Computed values

HSE03 predicts that the (1 1 0) facet of PbAg2Br4 [C2/m] (12.7 Å film) (remark: doubtful: it includes the strain energy of another functional's geometry) has a surface energy of 0.12 J/m^2.
HSE06 hybrid DFT predicts that Se substituting for As in Cu3AsS4 [I-42m] (1 in 4) (remark: doubtful: it includes the strain energy of another functional's geometry) has a substitution energy E_sub of 2.39 eV.
HISS gives a neutral Ta vacancy (site 1 of 2) in HfTa2VC3 [R3m] (28-atom cell) a density of electronic states g(E) within roughly 0.4 eV on either side of the Fermi level of 0.264 states/eV per atom.
PET-MAD-S 1.6 (machine-learned potential) predicts that the (110) surface of Sn4BiTe5 [I4/m] (21.1 Å film) has a surface energy of 0.24 J/m^2.
MACE-MPA-0 (machine-learned potential) predicts that a neutral Au interstitial in Sr2AuSb [P4/mmm] (32-atom cell, from the pure elements) has a formation enthalpy of 0.15 eV.
TM gives a neutral Ta monovacancy (VTa) (site 1 of 2) in W2Ta2S3Se5 [Pm] (24-atom cell, from the pure elements) (remark: doubtful: it includes the strain energy of another functional's geometry) a formation enthalpy of 4.52 eV.
r2SCAN meta-GGA predicts that a neutral La antisite on the Rh site (LaRh) in Rh3La2Ge [R-3m] (24-atom cell, from the pure elements) has a formation enthalpy of 3.07 eV.
r2SCAN meta-GGA predicts that CdAtCl [C2] has an average volume per atom of 40.6 A^3/atom.